DFT results

Within r²SCAN, interstitial H in amorphous InGaZnO4 of low density (5.53 g/cm³) (mean over samples, Fermi level at the conduction band minimum, against ½H2) (remark: a learned potential made the glass; the activation energy is too high, to judge by measurements) is found to have a formation energy of the most stable site plus percolation barrier for migration, charge +1 of 0.18 eV. Migration of the N interstitial in tetragonal copper dialuminide [I4/mcm] (in the (001) plane, where transport is slowest) was studied in r2SCAN+rVV10 + harmonic transition-state theory on rescaled r2SCAN geometries and vibrations (remark: not checked against measurements), where its log10 of the diffusion coefficient in m²/s at 100 °C equals -42.4, its log10 of the diffusion coefficient in m²/s at 400 °C equals -25.9, its log10 of the diffusion coefficient in m²/s at 800 °C equals -18.3, its activation energy for diffusion from the Arrhenius slope at 400 °C equals 2.74 eV and its log10 of the diffusion pre-exponential factor D$_0$ (m²/s) at 400 °C equals -5.4. Within RPBE on rescaled PBEsol geometries, a freestanding 1.2-nm-thick (110)-oriented thin film of cubic cobalt aluminide [Pm$\bar{3}$m] (slab of 6 atomic layers, ordered F adlayer (8.9 atoms/nm²) on the top surface, 300 K, transport along [001]) (remark: not checked against measurements) is found to have a G$_{ball}$/W (ΔE$_F$ = -0.2 eV) of 11.7 G₀/nm, a G$_{ball}$/W (ΔE$_F$ = -0.1 eV) of 10.7 G₀/nm, a G$_{ball}$/W (ΔE$_F$ = +0.1 eV) of 7.68 G₀/nm and a G$_{ball}$/W (ΔE$_F$ = +0.2 eV) of 7.02 G₀/nm. Within B2GP-PLYP-D3(BJ)//ωB97X-D3(BJ), the gas-phase dissociative electron attachment e⁻ + AsHEt → AsH + C2H5⁻ (remark: not checked against measurements) is found to have a 0 K thermochemical threshold energy of 2.68 eV. Within r²SCAN, an In atom (bonded to 6 O at 2.05 to 2.39 Å) in amorphous In-Ga-Zn oxide (In:Ga:Zn = 1:3:2) (defect-free, quenched sample 7) (remark: such values missed their lab check, which had only other elements; a learned potential made the glass) is found to have a ¹¹⁵In nuclear quadrupole coupling constant (C_Q) of 246 MHz and a quadrupolar asymmetry parameter η$_Q$ of 0.84. The reaction N-H* + SiH(NMe2)3 → N-Si(NMe2)3* + H2 (first ligand exchange) on β-Si3N4(0001) with 6.0 NH2 and 6.0 NH per nm² (1.50 nm² cell) was studied in HSE06-D3(BJ)//r2SCAN+rVV10 (remark: r2SCAN+rVV10 missed its lab check on barriers; includes a rearrangement after desorption), where its energetic span of the reaction path, desorption included (largest rise from any state to a later one) equals 1.95 eV. Within PBEsol ΔSCF on r2SCAN+rVV10 geometries, an O atom (in C4H8O; bonded to C, and to Si of the surface) of reacted butanal (inserted into a surface Si-Si bond) on Si(100)-(2×1), with one OH and one H on each dimer, and every OH on the same side of the row (coverage 0.85 per nm²) (remark: other products may be lower) is found to have an O 1s binding energy (referenced to the vacuum level of the adsorbate-free surface, calibrated to one measured line) of 536.14 eV. Ir(CH$_2$CHCH$_2$)(CO)$_3$_ad → Ir(CH$_2$CHCH)(CO)$_3$_ad + H_ad on IrSi (011) (Si-terminated, axes b < a < c) was studied in optB88-vdW//rev-vdW-DF2 (remark: this method puts whole depositions too far uphill), where its ΔE$_r$ (each adsorbed species calculated separately) equals 0.41 eV. Pt in an interstitial site at the coherent twin boundary with (111) twin plane in cubic germanium [Fd$\bar{3}$m] (in the q = 0 charge state) was studied in HSE06 on r2SCAN geometries (VASP) (remark: not checked against measurements), where its defect–fault interaction energy at the energetically preferred fault site, negative if attractive equals -0.143 eV. Mo(CO)6 adsorbed on a-MoO$_3$ with 4.1 OH/nm² (Mo native oxide model) (in-plane cell area 1.46 nm², pressure of the gas 10 Pa) was studied in transition-state theory on r2SCAN+rVV10 (remark: not checked against measurements; one patch of a glass that a learned potential made), where its log10 θ$_{mol}$,eq (fractional, non-reactive) at 250 °C equals -6.9. Within r2SCAN+rVV10, HfO$_2$ in the tetragonal P42/nmc phase with 6.25% scandium and 6.25% tantalum substitution on the cation sublattice (unstressed, disorder represented by a single Hf$_{28}$Sc$_2$Ta$_2$O$_{64}$ quasirandom cell) is found to have a mean Sc charge state from Bader partitioning, positive for electron loss of 2.13 e, a mean Hf charge state from Bader partitioning, positive for electron loss of 2.74 e, a mean Ta charge state from Bader partitioning, positive for electron loss of 3.03 e and a mean O charge state from Bader partitioning, positive for electron loss of -1.36 e. Within r²SCAN, substitutional Ag ($\mathrm{Ag_{Ti}}$) in alpha-titanium [P6$_3$/mmc] (remark: the same calculation in PBEsol missed its lab check) is found to have a relaxation volume of -0.7 Å^3, a dE_f/dε for biaxial strain in the (001) plane, tension positive of 28 meV/% and a strain derivative of the defect formation energy under uniaxial tension along [100] of 9 meV/%. Within unimolecular rate theory on ωB97M(2)//PBE0-D3(BJ), gaseous ZrF3 (10 Pa in 100 Pa of N2) (remark: the same calculation in ωB97M-V missed its lab check on main-group rates; a ground state's spin is unsure) is found to have a log10 of the upper limit to the total single-step unimolecular decomposition rate in s⁻¹ at 100 °C of -78.7, a log10 of the upper limit to the total single-step unimolecular decomposition rate in s⁻¹ at 200 °C of -59.2, a log10 of the upper limit to the total single-step unimolecular decomposition rate in s⁻¹ at 300 °C of -46.5 and a log10 of the upper limit to the total single-step unimolecular decomposition rate in s⁻¹ at 400 °C of -37.7. Within r2SCAN ΔSCF on HSE06 geometries, an O atom (bonded to 1 Si at 1.53 Å; 0.0 Å from the defect's centre; 7.5 Å into the amorphous SiO2 from the interface) at an O dangling bond (backed by one Si) (charge -1; 7.5 Å into the amorphous SiO2 from the interface) in a stack of SiO2 on Si(001) (model 4) (remark: atoms' shifts narrowly missed their lab check; one small model of the interface) is found to have an O 1s CLS vs. the same atom with the defect absent of -5.43 eV. WCl5 adsorbed on clean ruthenium (0001) surface (1.01 nm² periodic slab model) was studied in r2SCAN+rVV10, where its shift in the slab cell's dipole moment caused by adsorption (positive end towards vacuum counted as positive) equals -0.26 e Å, its adsorbate-induced work function shift equals 0.40 eV, its ΔZPE for adsorption equals 0.02 eV and its adsorption entropy ΔS$_{ads}$ at 250 °C and 1 bar, harmonic approximation equals -205 J/(mol K). Within RPBE//rev-vdW-DF2, CH$_3$(ads) → CH$_2$(ads) + H(ads) on NiSi(010) (Ni/Si termination, b < a < c) is found to have a barrier height from the adsorbed reactant to the transition state of 1.55 eV. Within r²SCAN, a Si DB (back bonds: 2 Ge, 1 O) near the HfO$_2$/SiO$_2$/Si$_{0.75}$Ge$_{0.25}$(001) interface (Si$_{0.75}$Ge$_{0.25}$ pseudomorphic to Si) (0.4 Å into the Si0.75Ge0.25 from interface 4, the lower (001) face of Si0.75Ge0.25 against SiO2, total charge 0, reaction: Si-F + H2O → Si-OH + HF) (remark: one path at one site in one model; not checked against measurements) is found to have a reactant-state energy measured from the neutral passivated site and a gas-phase H$_2$O molecule at infinite separation of -1.51 eV, a ΔE$_{TS}$ relative to a lone neutral passivated DB and H$_2$O gas of 0.99 eV and an energy of the reaction end point, taking the isolated charge-neutral passivated site plus H$_2$O(g) as zero of 0.58 eV. hydrogen interstitial defect in a-Ga-Zn-O, Ga/Zn = 5/1 (sample #5, 174 atoms) was studied in r2SCAN + transition-state theory (remark: a learned potential made the glass; not checked against measurements), where its proton/deuteron diffusivity ratio (100 °C) equals 2.7, its proton/deuteron diffusivity ratio (200 °C) equals 2.0, its proton/deuteron diffusivity ratio (300 °C) equals 1.8 and its proton/deuteron diffusivity ratio (400 °C) equals 1.7. Within B2GP-PLYP-D3(BJ)//ωB97X-D3(BJ), the gas-phase ion-pair formation e⁻ + Si(NEt2)(OMe)2 → Si(NEt2)(OMe)⁺ + OCH3⁻ + e⁻ (remark: not checked against measurements) is found to have a 0 K thermochemical threshold energy of 9.02 eV. Interstitial F atom at an intrinsic stacking fault (ISF) on (111) in cubic aluminum [Fm$\bar{3}$m] was studied in RPBE on rescaled r2SCAN geometries (VASP) (remark: not checked against measurements), where its defect–fault interaction energy at the energetically preferred fault site, negative if attractive equals -0.013 eV. The reaction Hf(tfac)* + 3 Cl* → Hf vacancy + HfCl3(tfac)(g) (tfac = trifluoroacetylacetonate) at a top Hf atom (originally bonded to 4 O and 3 Cl) on chlorinated ($\bar{1}$11) facet of m-HfO$_2$ carrying 9.2 Cl per square nanometre (in-plane supercell area: 1.31 nm2) was studied in RPBE//r2SCAN+rVV10 (remark: not checked against measurements; includes the strain of a crowded layer; may include a rearrangement of the surface), where its energy cost of releasing the etch product from the surface into the gas phase equals -0.55 eV. Within HSE06-D3(BJ) on r2SCAN+rVV10 geometries, an antiparallel bilayer of HfS2 sliding from AbC AcB to AbC BaC stacking (under a vertical pressure of 4 GPa, sites lettered from the bottom, anions in capitals) (remark: not checked against measurements) is found to have an electrostatic potential step change (top − bottom, in vacuum) of -37.2 mV and a reversible 2D polarisation P$_⊥$ (half the absolute change in perpendicular dipole moment per unit area) of 0.165 pC/m. hfac adsorbed on Ir(111) (hfac: hexafluoroacetylacetonate) was studied in RPBE//rev-vdW-DF2 (remark: the same calculation in rev-vdW-DF2 missed its lab check), where its E$_{form}$ using H$_2$O, CH$_4$, HF and H$_2$ gases as references equals 12.17 eV. Within scalar-relativistic r2SCAN, the Tc–Os pair (neutral atoms, isolated) (lowest-lying state found, measured from the free-atom dissociation limit) (remark: not checked against measurements; r2SCAN's free Tc atom has a configuration that isn't the lowest in CCSD(T); lacks spin-orbit coupling, which matters here) is found to have an interatomic potential energy U(r) at r = 1.1 Å of 136.3 eV, an interatomic potential energy U(r) at r = 1.2 Å of 80.10 eV, an interatomic potential energy U(r) at r = 1.3 Å of 45.64 eV, an interatomic potential energy U(r) at r = 1.4 Å of 24.57 eV, an interatomic potential energy U(r) at r = 1.5 Å of 11.84 eV and an interatomic potential energy U(r) at r = 1.6 Å of 4.317 eV.